Calculated properties

An O atom (bonded to 2 Ga and 2 Zn; 2.80 Å from the defect) at an O vacancy holding one H (charge +1; as H on metal; the missing O was bonded to 1 In, 1 Ga and 2 Zn; nearest metals Zn at 2.1 Å, Ga at 2.1 Å, In at 2.1 Å, Zn at 2.3 Å and Zn at 3.3 Å) in InGaZnO4 in the amorphous state was studied in LAK on r²SCAN geometries (remark: such values missed their lab check; a learned potential made the glass), where its ¹⁷O quadrupole coupling constant (C_Q) equals -2.82 MHz.